Calculated properties

1. RhIrGe₄ (110) surface (space group I4₁/amd, #141), 6.2 Å thick: r²SCAN density of states within about 0.2 eV of the Fermi level 0.490 states/eV per atom
2. NiPd₃Co₂ (112̄0) surface (space group P3m1, #156), 6.6 Å thick: r²SCAN mean distance to the nearest neighbour 2.458 Å, distance between the film's outermost nuclei 5.454 Å, shortest distance between two atoms 2.320 Å
3. SnGe10Si (space group P3m1), neutral Ge-on-Sn antisite, 48-atom cell: BEEF-vdW computed gap between filled and empty levels 0.000 eV
4. Pb4S3Se (space group Fmm2), neutral S-on-Se antisite, 32-atom cell: GGA-PBEsol mean outward shift of the defect site's first shell of neighbours -0.051 Å, largest shift of a host atom 0.056 Å
5. NbSc₂Si₂ (space group P4/mbm, #127), Hf_Nb, site fraction 1/6: r²SCAN lattice constant a 6.917 Å, lattice constant c 3.784 Å, mean distance from the doped site to its 4 nearest neighbours 2.758 Å, change in volume per atom 0.850 %
6. InAl2P2Sb (space group P3m1), (11-20) surface, 4.1 Å film: r2SCAN+SOC electron affinity 3.6 eV
7. YMn2B2 (space group I4/mmm), (100) surface, 3.4 Å film: PBEsol+SOC work function 3.1 eV
8. MgTaVO6 (space group Cm): GGA-PBEsol bulk modulus 113 GPa